Calculations on an O atom (bonded to 2 In and 2 Zn at 1.98 to 2.19 Å) in low-density amorphous InGaZnO4 (5.24 g/cm³) (melt-quench model no. 5, without defects) with LAK on r2SCAN geometries (remark: such values missed their lab check; a learned potential made the glass) yield a ¹⁷O NMR quadrupolar coupling parameter C_Q of 2.34 MHz.